First-principles data

YAsP4 (P21/m) | DFT (r2SCAN) | G: 44.4 GPa | Young's modulus (Y): 110 GPa | ν: 0.24 | ρ: 3.77 g/cm^3 | bulk modulus B: 67.7 GPa | universal anisotropy index (5G_V/GR + KV/KR − 6): 0.29
C30H46 (P-1, triclinic) | r2SCAN+rVV10 | G: 6.4 GPa | Young's modulus (Y): 16.4 GPa | ν: 0.27 | ρ: 1.17 g/cm^3 | bulk modulus B: 11.2 GPa | universal anisotropy index (5G_V/GR + KV/KR − 6): 2.9
VScMgS4 (Imma, orthorhombic) | DFT (r2SCAN) | G: 28.6 GPa | Young's modulus (Y): 76.6 GPa | ν: 0.34 | ρ: 2.88 g/cm^3 | bulk modulus B: 78.8 GPa | universal anisotropy index (5G_V/GR + KV/KR − 6): 0.83
CuInSiS4 (I-4) | DFT (r2SCAN) | G: 23.6 GPa | Young's modulus (Y): 60.7 GPa | ν: 0.29 | ρ: 3.64 g/cm^3 | bulk modulus B: 46.9 GPa | universal anisotropy index (5G_V/GR + KV/KR − 6): 1.2
FeCrW (Imma, orthorhombic) | DFT (r2SCAN) | G: 112 GPa | Young's modulus (Y): 290 GPa | ν: 0.29 | ρ: 12.7 g/cm^3 | bulk modulus B: 230 GPa | universal anisotropy index (5G_V/GR + KV/KR − 6): 0.22
Ga3Pt (Cmcm, orthorhombic) | DFT (r2SCAN) | G: 39.0 GPa | Young's modulus (Y): 105 GPa | ν: 0.35 | ρ: 10.1 g/cm^3 | bulk modulus B: 114 GPa | universal anisotropy index (5G_V/GR + KV/KR − 6): 2.1
Rh2NiLa2Si3 (Amm2, orthorhombic) | DFT (r2SCAN) | G: 64.3 GPa | Young's modulus (Y): 165 GPa | ν: 0.28 | ρ: 7.04 g/cm^3 | bulk modulus B: 127 GPa | universal anisotropy index (5G_V/GR + KV/KR − 6): 0.18
Ti4WGe3 (I4/mcm) | DFT (r2SCAN) | G: 87.2 GPa | Young's modulus (Y): 222 GPa | ν: 0.27 | ρ: 7.84 g/cm^3 | bulk modulus B: 164 GPa | universal anisotropy index (5G_V/GR + KV/KR − 6): 0.69
Hf3GeC2 (P63/mmc, hexagonal) | DFT (r2SCAN) | G: 130 GPa | Young's modulus (Y): 316 GPa | ν: 0.22 | ρ: 11.9 g/cm^3 | bulk modulus B: 185 GPa | universal anisotropy index (5G_V/GR + KV/KR − 6): 0.02
Ag3BaGe (I4mm, tetragonal) | DFT (r2SCAN) | G: 17.2 GPa | Young's modulus (Y): 47.0 GPa | ν: 0.37 | ρ: 7.41 g/cm^3 | bulk modulus B: 58.0 GPa | universal anisotropy index (5G_V/GR + KV/KR − 6): 1.9
TiAs2O7 (P21/c, monoclinic) | DFT (r2SCAN) | G: 37.2 GPa | Young's modulus (Y): 80.0 GPa | ν: 0.08 | ρ: 3.75 g/cm^3 | bulk modulus B: 31.3 GPa | universal anisotropy index (5G_V/GR + KV/KR − 6): 0.89
Al3NiSc3Si2 (P-62m, hexagonal) | DFT (r2SCAN) | G: 85.5 GPa | Young's modulus (Y): 205 GPa | ν: 0.20 | ρ: 3.71 g/cm^3 | bulk modulus B: 114 GPa | universal anisotropy index (5G_V/GR + KV/KR − 6): 0.23
NaAlPO4F (C2/c, monoclinic) | DFT (r2SCAN) | G: 76.1 GPa | Young's modulus (Y): 188 GPa | ν: 0.24 | ρ: 3.32 g/cm^3 | bulk modulus B: 116 GPa | universal anisotropy index (5G_V/GR + KV/KR − 6): 0.76 [experimental value: density 3.29 g/cm³ (lacroixite, monoclinic)]
Ca10(PO4)6S (P-3) | DFT (r2SCAN) | G: 46.6 GPa | Young's modulus (Y): 119 GPa | ν: 0.28 | ρ: 3.15 g/cm^3 | bulk modulus B: 88.4 GPa | universal anisotropy index (5G_V/GR + KV/KR − 6): 0.07
AgPt8 (I4/mmm, tetragonal) | DFT (r2SCAN) | G: 70.5 GPa | Young's modulus (Y): 193 GPa | ν: 0.37 | ρ: 19.9 g/cm^3 | bulk modulus B: 250 GPa | universal anisotropy index (5G_V/GR + KV/KR − 6): 0.34
C5H5ClCuN2O3 (C2/c, monoclinic) | r2SCAN+rVV10 | G: 10.6 GPa | Young's modulus (Y): 27.9 GPa | ν: 0.31 | ρ: 2.25 g/cm^3 | bulk modulus B: 17.6 GPa | universal anisotropy index (5G_V/GR + KV/KR − 6): 8.6
Ir7Ce2 (R-3m, rhombohedral) | DFT (r2SCAN) | G: 85.3 GPa | Young's modulus (Y): 228 GPa | ν: 0.34 | ρ: 17 g/cm^3 | bulk modulus B: 234 GPa | universal anisotropy index (5G_V/GR + KV/KR − 6): 0.55
CrRb2H5 (P4/mmm, tetragonal) | DFT (r2SCAN) | G: 14.2 GPa | Young's modulus (Y): 34.7 GPa | ν: 0.22 | ρ: 2.62 g/cm^3 | bulk modulus B: 19.9 GPa | universal anisotropy index (5G_V/GR + KV/KR − 6): 1.0
AgCuSb2Se4 (C2) | r2SCAN+rVV10 | G: 14.1 GPa | Young's modulus (Y): 37.5 GPa | ν: 0.33 | ρ: 6.19 g/cm^3 | bulk modulus B: 27.6 GPa | universal anisotropy index (5G_V/GR + KV/KR − 6): 3.4
TiMn7Ca7SrO23 (P1, triclinic) | r2SCAN+U | G: 85.0 GPa | Young's modulus (Y): 218 GPa | ν: 0.28 | ρ: 4.53 g/cm^3 | bulk modulus B: 168 GPa | universal anisotropy index (5G_V/GR + KV/KR − 6): 0.11
SnPtRuSc (I-4m2, tetragonal) | DFT (r2SCAN) | G: 85.0 GPa | Young's modulus (Y): 220 GPa | ν: 0.29 | ρ: 11.4 g/cm^3 | bulk modulus B: 177 GPa | universal anisotropy index (5G_V/GR + KV/KR − 6): 0.27
Al2Y3Si2 (Immm, orthorhombic) | DFT (r2SCAN) | G: 60.9 GPa | Young's modulus (Y): 147 GPa | ν: 0.20 | ρ: 4.04 g/cm^3 | bulk modulus B: 81.2 GPa | universal anisotropy index (5G_V/GR + KV/KR − 6): 0.35
LiZnPO4 (Pna21) | DFT (r2SCAN) | G: 31.2 GPa | Young's modulus (Y): 79.6 GPa | ν: 0.27 | ρ: 3.37 g/cm^3 | bulk modulus B: 58.5 GPa | universal anisotropy index (5G_V/GR + KV/KR − 6): 0.24
InNiY4 (F-43m, cubic) | DFT (r2SCAN) | G: 25.1 GPa | Young's modulus (Y): 66.0 GPa | ν: 0.32 | ρ: 5.58 g/cm^3 | bulk modulus B: 60.4 GPa | universal anisotropy index (5G_V/GR + KV/KR − 6): 0.18
Al3GaMg2 (R-3m, rhombohedral) | DFT (r2SCAN) | G: 30.0 GPa | Young's modulus (Y): 78.4 GPa | ν: 0.31 | ρ: 3.03 g/cm^3 | bulk modulus B: 68.0 GPa | universal anisotropy index (5G_V/GR + KV/KR − 6): 0.09
LaIr4In2Ge4 (I-42m) | DFT (r2SCAN) | G: 62.1 GPa | Young's modulus (Y): 164 GPa | ν: 0.32 | ρ: 11.2 g/cm^3 | bulk modulus B: 153 GPa | universal anisotropy index (5G_V/GR + KV/KR − 6): 2.3
Zn3Au2Rh (P4/mmm, tetragonal) | DFT (r2SCAN) | G: 40.5 GPa | Young's modulus (Y): 111 GPa | ν: 0.38 | ρ: 12.9 g/cm^3 | bulk modulus B: 149 GPa | universal anisotropy index (5G_V/GR + KV/KR − 6): 1.4
AlMoMn2 (Fm-3m, cubic) | DFT (r2SCAN) | G: 70.1 GPa | Young's modulus (Y): 179 GPa | ν: 0.27 | ρ: 6.68 g/cm^3 | bulk modulus B: 132 GPa | universal anisotropy index (5G_V/GR + KV/KR − 6): 2.2
CrSbS3 (P21/m) | r2SCAN+rVV10 | G: 21.0 GPa | Young's modulus (Y): 53.5 GPa | ν: 0.27 | ρ: 4.22 g/cm^3 | bulk modulus B: 33.6 GPa | universal anisotropy index (5G_V/GR + KV/KR − 6): 2.6
RhCrO4 (Cmmm, orthorhombic) | r2SCAN+U | G: 107 GPa | Young's modulus (Y): 281 GPa | ν: 0.31 | ρ: 6.08 g/cm^3 | bulk modulus B: 242 GPa | universal anisotropy index (5G_V/GR + KV/KR − 6): 3.1
MgNiP4O12 (C2/c) | r2SCAN+U | G: 46.6 GPa | Young's modulus (Y): 115 GPa | ν: 0.23 | ρ: 3.16 g/cm^3 | bulk modulus B: 68.7 GPa | universal anisotropy index (5G_V/GR + KV/KR − 6): 0.53
Sr2PdGe2 (C2/m) | DFT (r2SCAN) | G: 25.6 GPa | Young's modulus (Y): 65.7 GPa | ν: 0.28 | ρ: 5.47 g/cm^3 | bulk modulus B: 48.3 GPa | universal anisotropy index (5G_V/GR + KV/KR − 6): 0.36